Calculated properties

| formula | theory | Si–Cl distance in the transition state, breaking bond [angstrom] | TS Cl···H distance (bond formation) [angstrom] | magnitude of the imaginary vibrational wavenumber at the saddle point, slab kept rigid [1/cm] | net Bader charge on the adsorbate in the activated complex [e] | ZPE correction to the forward barrier [eV] |
|---|---|---|---|---|---|---|
| reaction SiCl* + H* → HCl* + Si* on Si-terminated tetragonal WSi2(112) | rev-vdW-DF2 | 2.89 | 1.54 | 533 | -0.14 | -0.13 |